DFT results

monoclinic Zr4Cu2In5(510) [C2/m, No. 12] by r2SCAN meta-GGA → γ_surf 1.19 J m⁻²
orthorhombic La3GaTe2(010) [Fddd, No. 70] by r2SCAN meta-GGA → γ_surf 0.55 J m⁻²
Dy4As3S [I4/mmm], (001) surface by r2SCAN meta-GGA → γ_surf 0.77 J m⁻²
orthorhombic CsBiHgTe3(021) [Cmcm, No. 63] by r2SCAN+rVV10 → γ_surf 0.33 J m⁻²
monoclinic Nb4Ru(110) [C2/m, No. 12] by r2SCAN meta-GGA → γ_surf 2.69 J m⁻²
tetragonal CoAl5(001) [I4/mcm, No. 140], spin-unpolarized by DFT (PBEsol) → γ_surf 1.51 J m⁻²
tetragonal CePt2Si2(112) [P4/nmm, No. 129] by r2SCAN meta-GGA → γ_surf 1.35 J m⁻²
monoclinic MoAl4(021) [Cm, No. 8] by r2SCAN meta-GGA → γ_surf 1.54 J m⁻²
hexagonal GdNi4B(0001) [P6/mmm, No. 191] by r2SCAN meta-GGA → γ_surf 1.98 J m⁻²
tetragonal Na2CdSnS4(001) [I-42m, No. 121] by r2SCAN+rVV10 → γ_surf 0.53 J m⁻²
cubic PdAg7(331) [Fm-3m, No. 225] by r2SCAN+rVV10 → γ_surf 1.43 J m⁻²
monoclinic RaNb2O6(101) [P2_1/c, No. 14] by r2SCAN meta-GGA → γ_surf 0.87 J m⁻²
monoclinic TlHgSe(201) [C2/m, No. 12] by r2SCAN meta-GGA → γ_surf 0.16 J m⁻²
orthorhombic PaMnSi2(170) [Cmcm, No. 63] by r2SCAN+rVV10 → γ_surf 1.73 J m⁻²
tetragonal ordered Zr0.5Ti1.5Ge(112) [I4mm, No. 107] by r2SCAN meta-GGA → γ_surf 1.69 J m⁻²
kesterite AgCuZnSnSe4(100) by r2SCAN+rVV10 → γ_surf 0.68 J m⁻²
Nb3As [Pm-3n], (111) surface by r2SCAN meta-GGA → γ_surf 2.06 J m⁻²
Cd2Sn2As3P [C2], (310) surface by r2SCAN meta-GGA → γ_surf 0.64 J m⁻²
tetragonal TlYTe4(001) [P4/nbm, No. 125] by r2SCAN meta-GGA → γ_surf 0.16 J m⁻²
orthorhombic RbGd2AgS4(131) [Cmcm, No. 63] by r2SCAN+rVV10 → γ_surf 0.69 J m⁻²
trigonal Sr3Fe3TaSi2O14(10-10) [P321, No. 150] by r2SCAN meta-GGA → γ_surf 0.93 J m⁻²
hexagonal Y3AlN2(20-21) [P6_3/mmc, No. 194] by r2SCAN+rVV10 → γ_surf 1.37 J m⁻²
cubic Mo3Ir(100) [Pm-3n, No. 223] by DFT (PBEsol) → γ_surf 3.17 J m⁻²
monoclinic Ca2ScSbO6(111) [P2_1/c, No. 14] by r2SCAN meta-GGA → γ_surf 1.48 J m⁻²